DFT results

[HSE06 (relaxed in HSE06)] F interstitial in amorphous Ga-Zn-O (Ga:Zn = 2:1), at a site where it rests at charge -1 as a fluoride ion, with F bonded to Ga at 1.91 Å, Zn at 1.96 Å, Fermi level at the conduction band minimum, against ½F2 (remark: a learned potential made the glass; not checked against measurements; one site in one model): E^f (q = -1) = -3.22 eV
[rev-vdW-DF2//r2SCAN+rVV10] hydroxylated rutile-phase SnO2(110) bearing 4.7 terminal and 4.7 bridging OH groups per nm², reaction O-H* + SiMe3(NMe2) → O-SiMe3* + HNMe2 (first ligand exchange), 1.29 nm² cell (remark: r2SCAN+rVV10 missed its lab check on barriers; a barrierless path may exist; a higher saddle may lie on the way; a lower path may exist; sensitive to the slab's thickness; the saddle covers only a later part of the step): ΔE‡ (from the start of the path) = 0.73 eV, saddle-point energy relative to the separated reactants = -0.03 eV, reverse barrier from the adsorbed products = 0.83 eV, effective energy barrier including the desorption step (largest climb from any state to any later state) = 0.73 eV
[r2SCAN ΔSCF on r2SCAN+rVV10 geometries] pristine Ru(0001), surface Ru atom (bonded to 9 Ru, and to O of the adsorbate; level with the adsorbate-free surface's top heavy atom; one of 3 alike) beside intact adsorbed Si(OEt)4, coverage 0.99 per nm² (remark: its lab check passed, but had no case like this): Ru 3d5/2 binding energy (referenced to the Fermi level, calibrated to one measured line) = 279.76 eV, binding energy offset of the ruthenium 3d5/2 photoemission peak from the substrate's own peak = -0.24 eV, Ru 3d5/2 CLS in the initial-state approximation, relative to the substrate peak = -0.18 eV, Ru 3d5/2 XPS shift due to final-state effects, measured from the substrate's own peak = -0.06 eV
[r2SCAN + Landauer transport] Ru(0001)/RuAl(110) junction between hcp Ru and CsCl-type RuAl, listed from the bottom up, matched at 15:8 surface cells, strained by up to 2%, close-packed rows parallel (remark: this method missed its lab check on sharp joins of pure metals; an idealized interface; it has moments that may be an artifact): area-normalized resistance = 1.14 fΩ m², average probability that an electron coming from the lower Ru is reflected = 66.8 %, mean electron reflection probability, upper RuAl side = 59.1 %, specific Landauer conductance (per unit area) = 0.5533 ×10¹⁵ S/m²
[r2SCAN+rVV10] one Ga atom on free-standing pristine monolayer 1T-TiS2, where it lands, in a periodic sheet of 48 atoms: WF, atom side = 5.35 eV
[r2SCAN] hafnium oxide (HfO2) [P21/c, No. 14], baddeleyite structure, axes a < b < c, β = 100°, in compression along [100], other stresses relaxed: interatomic distance of the most elongated Hf-O neighbor pair at 0% strain in compression = 2.136 angstrom, interatomic distance of the most elongated Hf-O neighbor pair at 0.8% strain in compression = 2.142 angstrom, interatomic distance of the most elongated Hf-O neighbor pair at 2% strain in compression = 2.152 angstrom, interatomic distance of the most elongated Hf-O neighbor pair at 4% strain in compression = 2.171 angstrom, interatomic distance of the most elongated Hf-O neighbor pair at 6% strain in compression = 2.192 angstrom, interatomic distance of the most elongated Hf-O neighbor pair at 8% strain in compression = 2.215 angstrom
[HSE06] IGZO (InGaZnO4) [P2/m, No. 10], Zn_Ga-Zn_Ga associate, Ga and Zn ordered in rows, charge -1, spin 1/2, about Cs symmetry: total net spin on gallium atoms = 0.00 electrons, total net spin on indium atoms = 0.00 electrons, total net spin on oxygen atoms = 0.99 electrons, total net spin on zinc atoms = 0.01 electrons
[HSE06 on r2SCAN geometries] bulk InP (F-43m) in which 3.12% of the phosphorus sites are occupied by germanium (impurity density 6.1×10²⁰ cm⁻³), periodic array of neutral dopants, at the undoped r2SCAN+rVV10 lattice, no spin-orbit coupling (remark: not checked against measurements): free-hole density normalized to the dopant density (p/N_dop) = 1, calculated host Eg without dopants = 1.397 eV
[HSE06 on r2SCAN geometries] bulk InAs (F-43m) in which 3.7% of the indium sites are occupied by silicon (impurity density 6.6×10²⁰ cm⁻³), periodic array of neutral dopants, at the undoped r2SCAN+rVV10 lattice, no spin-orbit coupling (remark: this method missed its lab check; the sampled k-points may miss some valleys): shift of the absorption edge to higher energy in the dopant-free host with the same number of extra electrons in jellium = 1.487 eV, m*_opt (undoped host + jellium, same electron concentration) = 0.231 m_0, unscreened plasma frequency of the undoped host with the same number of electrons in a jellium background = 1.98 eV
[r2SCAN+rVV10] pristine Mo(110), O atom (in C5MoO5; bonded to C, and to 2 Mo of the surface) of the adsorbed product of the step Mo(CO)6 → Mo(CO)5* + CO*, coverage 0.89 per nm² (remark: the product may have lower forms): bond distance R(O–C) = 1.35 angstrom, minimum O–Mo bond distance to the substrate = 2.12 angstrom, d_max(O–Mo_surf) = 2.27 angstrom, vertical distance above the highest heavy atom of the adsorbate-free surface = 1.8 angstrom
[PBE0-D3(BJ)//ωB97X-D3(BJ)] Ir(PF3)⁺ + CO + 2e⁻ channel in electron ionization of gas-phase Ir(CO)(PF3) (remark: not checked against measurements): thermochemical threshold Eth(0 K) = 10.40 eV
[r2SCAN with semicore states] amorphous In-Ga oxide (In:Ga = 1:1), O atom (bonded to 2 In and 1 Ga at 1.83 to 2.17 Å), defect-free, quenched sample 3 (remark: such values missed their lab check; a learned potential made the glass): ¹⁷O quadrupole coupling constant (C_Q) = 4.83 MHz